Simulation summary

[HISS] RhCo2Pt2Al5 (space group P4/mmm, #123) (remark: doubtful): shear modulus (Hill average) = 83.00 GPa, Young's modulus (Hill average) = 214.4 GPa, elastic constant C11 = 221.7 GPa, elastic constant C12 = 143.2 GPa, elastic constant C13 = 134.1 GPa, elastic constant C33 = 286.7 GPa
[MACE-MPA-0 (machine-learned potential)] MoCo5 (space group Cmmm, #65), at the lattice parameters of FeCo5: shear modulus (Hill average) = 124.8 GPa, Young's modulus (Hill average) = 320.3 GPa, Poisson's ratio (Hill average) = 0.283, longitudinal speed of sound in a polycrystal = 6.516 km/s, transverse speed of sound in a polycrystal = 3.585 km/s, elastic Debye temperature = 532.8 K
[PET-OMat-S (machine-learned potential)] Ni5Cu2 (space group Immm, #71): shear modulus (Hill average) = 77.91 GPa, Young's modulus (Hill average) = 205.5 GPa, Poisson's ratio (Hill average) = 0.319, longitudinal speed of sound in a polycrystal = 5.686 km/s, transverse speed of sound in a polycrystal = 2.932 km/s, elastic Debye temperature = 439.4 K
[PET-OMat-S (machine-learned potential)] Mn4SiC2As (space group P-6m2) (remark: not the ground state): shear modulus (Hill average) = 26.94 GPa, Young's modulus (Hill average) = 76.18 GPa, elastic constant C11 = 220.3 GPa, elastic constant C12 = 105.3 GPa, elastic constant C13 = 112.1 GPa, elastic constant C33 = 231.3 GPa
[PET-MAD-S 1.6 (machine-learned potential)] Ba4Sn2SO7 (space group C2/m, #12): shear modulus (Hill average) = 43.74 GPa, Young's modulus (Hill average) = 112.6 GPa, Poisson's ratio (Hill average) = 0.286, longitudinal speed of sound in a polycrystal = 4.920 km/s, transverse speed of sound in a polycrystal = 2.692 km/s, elastic Debye temperature = 339.2 K
[PET-MAD-S 1.6 (machine-learned potential)] Ba2ZrTiN4 (space group P4mm, #99): shear modulus (Hill average) = 49.88 GPa, Young's modulus (Hill average) = 129.1 GPa, elastic constant C11 = 168.0 GPa, elastic constant C12 = 123.4 GPa, elastic constant C13 = 64.11 GPa, elastic constant C33 = 130.4 GPa
[SevenNet-l3i5 (machine-learned potential)] NaIn3 (space group Pm-3m, #221): shear modulus (Hill average) = 3.31 GPa, Young's modulus (Hill average) = 9.49 GPa, elastic constant C11 = 28.46 GPa, elastic constant C12 = 21.73 GPa, elastic constant C44 = 3.27 GPa, Poisson's ratio (Hill average) = 0.434
[PET-OMat-S (machine-learned potential)] Ta2MoGe2Si4 (space group C222, #21): shear modulus (Hill average) = 121.8 GPa, Young's modulus (Hill average) = 297.2 GPa, Poisson's ratio (Hill average) = 0.220, longitudinal speed of sound in a polycrystal = 6.192 km/s, transverse speed of sound in a polycrystal = 3.708 km/s, elastic Debye temperature = 496.3 K
[PET-MAD-S 1.6 (machine-learned potential)] GaGeSb (space group P-3m1, #164): shear modulus (Hill average) = 27.06 GPa, Young's modulus (Hill average) = 69.20 GPa, elastic constant C11 = 90.67 GPa, elastic constant C12 = 33.40 GPa, elastic constant C13 = 29.87 GPa, elastic constant C33 = 102.1 GPa
[PET-OMat-S (machine-learned potential)] MnFePtNi (space group Pmmm): shear modulus (Hill average) = 114.1 GPa, Young's modulus (Hill average) = 295.8 GPa, Poisson's ratio (Hill average) = 0.297, longitudinal speed of sound in a polycrystal = 5.574 km/s, transverse speed of sound in a polycrystal = 2.997 km/s, elastic Debye temperature = 436.1 K
[PBEsol] Ca2HgO3 (space group Immm): shear modulus (Hill average) = 31.76 GPa, Young's modulus (Hill average) = 87.43 GPa, Poisson's ratio (Hill average) = 0.377, longitudinal speed of sound in a polycrystal = 4.917 km/s, transverse speed of sound in a polycrystal = 2.187 km/s
[PET-OMat-S (machine-learned potential)] InAl2Ga2Sb5 (space group Cc, #9): shear modulus (Hill average) = 24.98 GPa, Young's modulus (Hill average) = 62.89 GPa, highest zone-centre vibration of the computed cell = 296.8 cm⁻¹, energy relative to the Imm2 order = -0.315 meV/atom, Poisson's ratio (Hill average) = 0.259, Vickers hardness (empirical estimate) = 3.773 GPa
[MACE-MPA-0 (machine-learned potential)] Ni6CoSi7 (space group P4/mmm, #123): shear modulus (Hill average) = 20.79 GPa, Young's modulus (Hill average) = 60.02 GPa, elastic constant C11 = 195.4 GPa, elastic constant C12 = 184.6 GPa, elastic constant C13 = 172.9 GPa, elastic constant C33 = 174.9 GPa
[GFN1-xTB (tight binding)] Ga5AlP2As4 (space group Pmm2, #25): shear modulus (Hill average) = 27.84 GPa, Young's modulus (Hill average) = 70.81 GPa, Poisson's ratio (Hill average) = 0.272, Vickers hardness (empirical estimate) = 4.203 GPa, longitudinal speed of sound in a polycrystal = 4.484 km/s, transverse speed of sound in a polycrystal = 2.510 km/s
[PBEsol] Li3AcSb2 (space group P-3m1), on the lattice of Li3AcBi2: shear modulus (Hill average) = 26.55 GPa, Young's modulus (Hill average) = 63.17 GPa, elastic constant C11 = 75.58 GPa, elastic constant C12 = 10.74 GPa, elastic constant C13 = 14.05 GPa
[PBEsol] MgHg5S3Te3 (space group P3m1): shear modulus (Hill average) = 12.33 GPa, Young's modulus (Hill average) = 34.01 GPa, elastic constant C11 = 62.94 GPa, elastic constant C12 = 40.15 GPa, elastic constant C13 = 33.93 GPa, elastic constant C33 = 80.70 GPa
[CHGNet 0.3.0 (machine-learned potential)] Ca2OS (space group Pmmn, #59): shear modulus (Hill average) = 27.37 GPa, Young's modulus (Hill average) = 72.19 GPa, Poisson's ratio (Hill average) = 0.319, longitudinal speed of sound in a polycrystal = 6.138 km/s, transverse speed of sound in a polycrystal = 3.166 km/s, elastic Debye temperature = 392.2 K
[PBEsol] NaAgSe (space group Cmme): shear modulus (Hill average) = 4.60 GPa, Young's modulus (Hill average) = 12.96 GPa, Poisson's ratio (Hill average) = 0.409, longitudinal speed of sound in a polycrystal = 2.619 km/s, transverse speed of sound in a polycrystal = 1.029 km/s
[rigid-ion Morse (force field)] Al2SiO5 (space group Cmcm) (remark: doubtful: it relaxed to a cell whose proportions differ from the given one's by over 8%): shear modulus (Hill average) = 83.92 GPa, Young's modulus (Hill average) = 219.2 GPa, Poisson's ratio (Hill average) = 0.306, longitudinal speed of sound in a polycrystal = 9.178 km/s, transverse speed of sound in a polycrystal = 4.853 km/s, elastic Debye temperature = 764.2 K [experiment: Al2SiO5 (andalusite, Pnnm): longitudinal speed of sound = 9.668 km/s (single crystal, 298 K, Hill average from single-crystal elastic constants, Brillouin scattering), transverse speed of sound = 5.572 km/s (single crystal, Reuss average of single-crystal stiffnesses, Brillouin scattering); Al2SiO5 (sillimanite, Pnma): shear modulus = 91.5 GPa (single crystal, 298 K, isotropic aggregate value), Young's modulus = 235.9 GPa, Poisson's ratio = 0.271 (single crystal, 298 K, Hill average from single-crystal elastic constants, Brillouin scattering), Debye temperature = 772 K (from elastic constants)]
[rVV10] C6H6In2F2O4 (space group P-1, #2): shear modulus (Hill average) = 11.32 GPa, Young's modulus (Hill average) = 29.64 GPa, Poisson's ratio (Hill average) = 0.309
[SevenNet-l3i5 (machine-learned potential)] Pd7Al3 (space group C2/m, #12): shear modulus (Hill average) = 45.04 GPa, Young's modulus (Hill average) = 123.2 GPa, Poisson's ratio (Hill average) = 0.367, longitudinal speed of sound in a polycrystal = 4.835 km/s, transverse speed of sound in a polycrystal = 2.213 km/s, elastic Debye temperature = 301.6 K
[PET-OMat-S (machine-learned potential)] MgSc3Pt2 (space group P4/mmm, #123): shear modulus (Hill average) = 38.49 GPa, Young's modulus (Hill average) = 100.2 GPa, elastic constant C11 = 144.2 GPa, elastic constant C12 = 91.03 GPa, elastic constant C13 = 61.24 GPa, elastic constant C33 = 88.29 GPa
[LDA] GaBiTe2 (space group R-3m, #166): shear modulus (Hill average) = 32.54 GPa, Young's modulus (Hill average) = 78.78 GPa, elastic constant C11 = 86.23 GPa, elastic constant C12 = 16.08 GPa, elastic constant C13 = 33.44 GPa, elastic constant C33 = 69.76 GPa
[EAM (force field)] FeNi3Ag (space group Cmcm, #63): shear modulus (Hill average) = 34.35 GPa, Young's modulus (Hill average) = 94.09 GPa, Poisson's ratio (Hill average) = 0.370, longitudinal speed of sound in a polycrystal = 4.311 km/s, transverse speed of sound in a polycrystal = 1.960 km/s, elastic Debye temperature = 282.6 K